Simulation summary

Compound, System, Theory, Remark, Initial-state Ga 1s binding-energy shift (relative to its element's mean in the defect-free film) [eV], Initial-state Ga 1s binding-energy shift (relative to the same atom without the defect) [eV]
reduced-density amorphous InGaZnO4 (ρ = 5.53 g cm⁻³), "Ga atom (with a share of the trapped electrons; neighbours O at 1.96, 1.97 and 1.97 Å; nearest metal Zn at 2.66 Å; 1.22 Å from the defect) at an O vacancy (charge 0; the missing O was bonded to 2 Ga and 2 Zn; nearest metals Ga at 1.2 Å, Zn at 1.8 Å, Zn at 1.9 Å, Ga at 2.6 Å and Ga at 2.9 Å)", DFT-r2SCAN, not checked against measurements; a learned potential made the glass; with the core hole its sign may differ, 0.81, 0.30